According to r2SCAN+D3(BJ)-ATM, a two-dimensional crystal of monoclinic GeAsSe (No. 12) (1 layer) has a cleavage energy Ecl of 0.30 J/m².
According to HSE06 hybrid DFT, a rhombohedral NaYTl2Cl6(11-20) slab (No. 148) (3.8 Å film) has an E_vac − E_VBM of 7.01 eV.
At the optB88-vdW level, LaSc5Rh4 (P4/mmm) (remark: doubtful: it includes the strain energy of another functional's geometry) shows an E_form of -0.85 eV atom⁻¹.
According to r2SCAN meta-GGA, an orthorhombic inverse perovskite Sr3SiO(001) slab (3.5 Å film) has an electron affinity (EA) of 2.25 eV.
At the DFT-LDA level, a monoclinic Ge2Si5(100) slab (No. 12) (15.7 Å film, hydrogen-capped) shows an electron affinity (EA) of 3.95 eV.
According to r2SCAN+rVV10, a Mg-on-Ca substitution (13-fold site) in tetragonal Ca4In2O (No. 141) (1 in 16) has a N(E) within ~0.4 eV of EF of 0.272 states/eV per atom.
At the r2SCAN meta-GGA level, an orthorhombic Ga3NP2(010) slab (No. 44) (5.5 Å film) shows an E_vac − E_VBM of 5.81 eV.
According to rev-vdW-DF2, monoclinic ordered Bi2S1.5Te1.5 (No. 8) has an atomic volume of 30.1 Å^3/atom.